Task: estimate the r2SCAN result for YMg3Zn4 (P4/mmm).
Answer: electronic DOS at the Fermi energy 0.43 per eV per atom

Q: What does r2SCAN give for LaCo2Zn9 (I41/amd)?
A: The electronic DOS at the Fermi energy is 0.44 per eV per atom.

Task: estimate the r2SCAN+rVV10 result for La$_{4}$GeAs$_{2}$S (P2/m, no. 10).
Answer: electronic DOS at the Fermi energy 0.13 per eV per atom

Q: What does r2SCAN give for Ba$_{3}$Sr$_{2}$Ca$_{2}$ (C2/m, no. 12)?
A: The electronic DOS at the Fermi energy is 0.33 per eV per atom.